Calculated properties

MoB2S4 (P3m1) was studied in MPB, on r2SCAN+rVV10 with the gap of HSE06, where its minimum waveguide pitch (two guides, λ = 1310 nm) equals 956 nm.